Computed values

formula, space group, case, theory, result
Sc6MoO12, R-3, (0001) surface, the study of adsorption in HSE06 (starting from r2SCAN's structures), adsorption energy E_ads of CO calculated with the HSE06 hybrid functional -0.20 eV; adsorption energy E_ads of H2O calculated with the HSE06 hybrid functional -0.70 eV; HSE06 adsorption energy difference (CO minus H2O) 0.50 eV
K3GdBr6, "C2, no. 5", (10-1) surface plane, the study of adsorption in HSE06 (starting from r2SCAN+rVV10's structures), adsorption energy E_ads of CO calculated with the HSE06 hybrid functional -0.386 eV
Ag2MgGeS4, Pc, "(010) surface, slab: large", the study of adsorption in HSE06 (starting from r2SCAN+rVV10's structures), adsorption energy E_ads of CO calculated with the HSE06 hybrid functional -0.38 eV
HoAgTe2, "P-421m, no. 113", (001) surface plane, the study of adsorption in HSE06 (starting from r2SCAN's structures), adsorption energy E_ads of CO calculated with the HSE06 hybrid functional -0.46 eV
YCuAsO, "P4/nmm, no. 129", (102) surface plane, the study of adsorption in HSE06 (starting from r2SCAN's structures), adsorption energy E_ads of CO calculated with the HSE06 hybrid functional -0.49 eV
2H-YCuO2, -, (10-10) surface plane, the study of adsorption in HSE06 (starting from r2SCAN's structures), adsorption energy E_ads of CO calculated with the HSE06 hybrid functional -0.26 eV
Rb2NaMoCl6, "Fm-3m, no. 225", (110) surface plane, the study of adsorption in HSE06 (starting from r2SCAN's structures), adsorption energy E_ads of CO calculated with the HSE06 hybrid functional -0.17 eV
takedaite (Ca3(BO3)2), -, (0001) surface plane, the study of adsorption in HSE06 (starting from r2SCAN's structures), adsorption energy E_ads of CO calculated with the HSE06 hybrid functional -0.17 eV; adsorption energy E_ads of H2O calculated with the HSE06 hybrid functional -0.70 eV; HSE06 adsorption energy difference (CO minus H2O) 0.54 eV